Calculated properties

r2SCAN on HSE06 geometries predicts that the Ni interstitial in alpha-aluminium oxide [R$\bar{3}$c] (charge +2, spin 1, about S6 symmetry, nucleus: Ni with 6 O at 1.97 Å and 2 Al at 2.24 Å, part of the defect and with the most spin) (remark: transition-metal guests' couplings missed their lab check; much of the isotropic part may be the PAW potential's error; the orbital term is left out, and may be large) has an isotropic ⁶¹Ni hyperfine interaction of 65.4 MHz.